Computed values

LAK on r²SCAN geometries predicts that InP (F-43m) at a substitutional O doping level of 7.3×10²⁰ cm⁻³ (P-site dopant fraction x = 3.7%) (periodic doping, neutral charge state, lattice vectors held at pristine r2SCAN+rVV10 values, SOC off) (remark: not checked against measurements; its carriers are neither clearly free nor bound) has a VBM energy of the doped crystal relative to the pristine VBM, after alignment at the host cores of -0.053 eV, an unfolded spectral weight of the valence band maximum of 93 % and an O share of the VB edge of 0.8 %. HSE06 ΔSCF on r²SCAN geometries gives a tellurium–tin defect pair (Te_Si–Sn_Si) in c-Si (charge +2, atom: Sn with 3 Si at 2.52 Å and 1 Te at 2.83 Å, part of the defect) (remark: such values missed their lab check, which had only other elements; one k-point can split like atoms by about 0.3 eV) a Sn 3d core-level shift with respect to Sn_Si in the 0 charge state of 1.24 eV. r²SCAN+rVV10 predicts that one He atom on free-standing graphene with a ten-atom hole (two fused rings) whose 8 rim atoms each carry one H (in its physisorption well) has a M_tot (spin) of 0.00 μB. DFT-HSE06 gives N on O's site in a stack of amorphous ZrO2 between TiN(001) electrodes with 5.2 more O per nm² (2.0 Å from the electrode's outer plane at interface 1, at a site bonded to 1 Ti + 2 Zr, 8.6×10¹³ per cm²) (remark: one site in one model; not checked against measurements) a formation energy at the metal gate Fermi level, chemical potentials from N2 and O2 molecules of 3.57 eV. transition-state theory on r²SCAN+rVV10 predicts that the reaction Si-H + HF → Si-F + H2 of one molecule with one Si-H bond in hydrogenated amorphous SiCN with 21 atomic percent hydrogen (simulated as Si46N32C26H28) (at one 1.49 Å bond picked as typical, with the attacked Si bonded to H at 1.49, N at 1.81, C at 1.94 and C at 2.13 Å, and the leaving H to 1 Si) (remark: not checked against measurements; the glass is a bond-switching model; this glass's gap and easiest reactions may be those of defects; may be several orders of magnitude too high; no tunnelling or back reaction) has a log₁₀ of the elementary-step rate constant in s⁻¹ once the molecule has reached the bond, at 25 °C of -20.5 and a reaction rate per bond at 25 °C in equilibrium with a gas reservoir at 1 bar (log10 of the value in s⁻¹) of -20.5. ωB97X-D3(BJ) predicts that gaseous GeClI⁻ (doublet, anion of: chloroiodogermylene) has a Hirshfeld atomic charge of Ge of -0.21 e, a Hirshfeld atomic charge of Cl of -0.38 e, a Hirshfeld atomic charge of I of -0.41 e, a spin population (Hirshfeld) of the germanium atom of 0.84, a spin population (Hirshfeld) of the chlorine atom of 0.07 and a spin population (Hirshfeld) of the iodine atom of 0.08. RPBE//rev-vdW-DF2 predicts that SiFI(ads) → SiI(ads) + F(ads) on Si-terminated tetragonal WSi2(112) has an Ea from the adsorbed reactant of 0.76 eV. ωB97M-V/SMD//B3LYP-D4 gives aqueous-phase scission of the silicon–nitrogen bond in Si(CH2SiH3)(OH)2-NHSiH3 (a molecular model for SiCN) by the HF2⁻ ion (3 extra explicit H2O, [etchant] = 1 M, associative pathway) (remark: this method missed its lab check) a Gibbs energy change ΔG for forming the prereaction complex from the separated reactants at 25 °C of 15.3 kJ mol⁻¹, a G_rel of the 1st TS (forming Si–F bond, 25 °C, zero at separated reactants) of 64.2 kJ mol⁻¹, a ΔG(INT) vs. separated reactants (adduct, 25 °C) of 7.2 kJ mol⁻¹ and a free energy of the product complex with respect to the isolated reactants at 25 °C of -28.8 kJ mol⁻¹. harmonic transition-state theory on RPBE//rev-vdW-DF2 gives the bond scission of adsorbed Mo(OH)Cl4 that gives MoOCl4* and H* on molybdenum (321) a log10 kf(200 °C) in s⁻¹ of 6.5, a log10 kf(300 °C) in s⁻¹ of 7.7, a log10 kf(400 °C) in s⁻¹ of 8.6 and a log10 of the reverse rate constant in s⁻¹ at 300 °C, per site at unit coverages of -2.3. HSE06//r²SCAN+rVV10 predicts that the reaction F(g) → F(surface) on AlN(10-10) + 13.0 F/nm² (adsorbed on the bare surface) (simulation cell with a 0.93 nm² cross-section parallel to the surface) (remark: not checked against measurements; a rebuilt layer, which a real surface needn't reach; not fully relaxed) has a mean reaction energy between zero coverage and this coverage of -4.71 eV. transition-state theory on optB88-vdW//r²SCAN+rVV10 gives RuO4 adsorbed on a full inhibitor layer of trimethoxy(propyl)silane (bound by Si(nPr)(OMe)3 → SiC6H15O3* + ½ H2; 1.9 per nm²), less one molecule per cell, on clean (0001) surface of ruthenium (at a gas pressure of 10 Pa, in a 1.57 nm² simulation cell) (remark: not checked against measurements; its electronic state is in doubt; with estimated vibrations) a log10(equilibrium coverage) of the molecularly adsorbed species at 250 °C, as a fraction of sites and with reactions neglected of 0.0. rev-vdW-DF2 gives Si(CH3)2/Ni(111) a q_ads (Bader) of 0.48 e, a work function change upon adsorption at one adsorbate per 0.85 nm² of -0.69 eV and a highest adsorbate normal-mode frequency (harmonic approximation) of 2994 cm-1. r²SCAN (VASP) gives Se_Ge at the (111) CTB in Ge in Fd-3m (charge state 0) (remark: not checked against measurements) a ΔE_seg (site adjacent to the fault plane, nearest position, negative = segregation favored) of -0.099 eV, a minimum segregation energy among sites near the fault, negative if attractive of -0.195 eV and a change in fault energy per 1% of sites, estimated for a dilute random solid solution of -5.2 mJ/m². DFT (LDA) predicts that Sr-doped tetragonal (P42/nmc) HfO2 with Sr on 3.12% of cation sites and compensating vacancies on 1.56% of O sites (in-plane lattice fixed to the polar phase's (001) plane at -2% biaxial strain, most stable orientation of this phase, one Hf31SrO63 special quasirandom structure) (remark: not checked against measurements; the tetragonal cell is distorted, and is tetragonal only on average) has a tr(ε∞)/3 of 5.13. PBEsol on HSE06 geometries predicts that a lithium substitutional on gallium in wurtzite GaN (charge -1, spin 1/2, about C3v symmetry, nucleus: Li with 3 N at 1.96 Å, part of the defect, 2.45 Å from the atom with the most spin) has a ⁷Li isotropic hyperfine coupling constant of -0.29 MHz, a dipolar HFCC A_dip of ⁷Li (A∥ = A_iso + 2A_dip) of 1.47 MHz, a CQ(⁷Li) of -0.33 MHz and a local spin population from Voronoi analysis of 0.015 electrons. detailed balance with unit sticking on r²SCAN+rVV10//rev-vdW-DF2 predicts that TaI3 adsorbed on N-terminated ε-TaN(10-11) (remark: the same calculation in rev-vdW-DF2 missed its lab check on binding energies; some starts fell apart, so it may be short-lived) has a log10 of the rate constant for desorption in s⁻¹ at 200 °C of -53.3, a log10 of the rate constant for desorption in s⁻¹ at 300 °C of -40.7 and a log10 of the rate constant for desorption in s⁻¹ at 400 °C of -31.9. r²SCAN-D4//ωB97X-D3(BJ) gives the gas-phase dissociative electron attachment e⁻ + nPrCOOH → CH3CH2CHC(O)OH⁻ + H (parent molecule: butyric acid) (remark: not checked against measurements) a thermodynamic energy threshold E_thr at 0 K of 2.28 eV. DFT-PBEsol gives monoclinic (P21/c) HfO2 with La on 3.12% of the cation sites, Sc on 3.12% of the cation sites and compensating vacancies on 1.56% of the O sites (stress-free, one quasi-random Hf30LaScO63 cell) (remark: not checked against measurements) a shortest pseudocubic lattice parameter of 5.109 angstrom, an intermediate pseudocubic lattice parameter of 5.190 angstrom and a largest pseudocubic lattice parameter of 5.281 angstrom. DFT-r2SCAN predicts that interstitial O in a stack of orthorhombic Hf0.5Zr0.5O2 between TiN(111) electrodes (at interface 2, 1.2 Å away from the last atomic plane of the electrode, 6.3×10¹³ cm⁻²) (remark: one site in one model) has a number of electrons transferred from the defect to the electrode (Bader) of -0.80, a shortest bond length of the O atom, to Hf of 2.1 angstrom and an oxygen Bader charge of -1.40 e. r²SCAN+rVV10 predicts that the etch step (*O)3SiH + HF(g) + HF(g) → (*O)3SiF + HF(g) + H2(g) (HF replacing H, with a second HF as the proton's relay) on α-cristobalite SiO2(101) with 4.9 Si-H per nm² (computational cell spanning 1.63 nm² in the surface plane) (remark: not checked against measurements) has a coadsorption energy E_coads of both reactant molecules (negative = bound) of -0.78 eV, a ΣE(isolated products) − ΣE(isolated reactants) of -1.50 eV, an E(adsorbed products) − E(separated reactants) of -1.84 eV and a ΔE_des for removal of both gas-phase products of 0.33 eV. DFT-HSE06 predicts that wurtzite GaN with Zn on 25% of the cation sites and Hf on 25% of the cation sites (stress-free, one quasi-random Ga24Zn12Hf12N48 cell) (remark: not checked against measurements) has an a-axis lattice constant of 3.320 angstrom and a lattice parameter c of 5.217 angstrom. LAK on r²SCAN geometries predicts that a Ga atom (with a share of the trapped electrons; neighbours O at 1.92, 2.04 and 2.27 Å; nearest metal Ga at 2.49 Å; 4.92 Å from the defect) at interstitial H (charge -1; as a hydroxyl; nearest metals Ga at 2.3 Å, Ga at 2.5 Å, Ga at 2.6 Å, Ga at 2.9 Å and Ga at 3.2 Å) in amorphous Ga2O3 (remark: such values missed their lab check; a learned potential made the glass; metals trap two of the electrons, and in HSE06 such forms are almost never as stable as charge +1; includes a lasting rearrangement of the glass) has a ⁷¹Ga QCC (C_Q) of -38.0 MHz and an EFG asymmetry parameter η of 0.42. scalar-relativistic LDA predicts that an isolated pair of neutral Ni and Kr atoms (lowest electronic state found, relative to the separate atoms) (remark: not checked against measurements) has a V(r = 2 Å) of -0.370 eV, a V(r = 2.2 Å) of -0.449 eV, a V(r = 2.4 Å) of -0.255 eV, a V(r = 2.6 Å) of -0.267 eV and a V(r = 2.8 Å) of -0.232 eV. transition-state theory on r²SCAN+rVV10 predicts that the reaction N-H* + SiMe3Cl → N-SiMe3* + HCl (first ligand exchange) on β-Si3N4(0001), surface coverage 6.0 NH2 nm⁻² and 6.0 NH nm⁻² (cell cross-section 1.50 nm² parallel to the surface) (remark: this method missed its lab check on barriers) has a base-10 logarithm of the rate constant (s⁻¹) at 300 °C, with the adsorbed state as the initial state of 2.5 and a base-10 logarithm of the rate constant (s⁻¹) at 400 °C, with the adsorbed state as the initial state of 3.7.